First-principles data

crystal  system  method  remark  thermodynamic transition level ε(+3/+1) referenced to the valence band maximum of monoclinic HfO2 [eV]
O vacancy with added H near the interface of monoclinic HfO2(001) on amorphous SiO2  m-HfO2 side of interface 1, defect-interface separation 5.9 Å  DFT-r2SCAN  one site in one model; the passivant doesn't stay bonded at the defect; its depth differs with its charge; the same calculation in HSE06 missed its lab check  1.48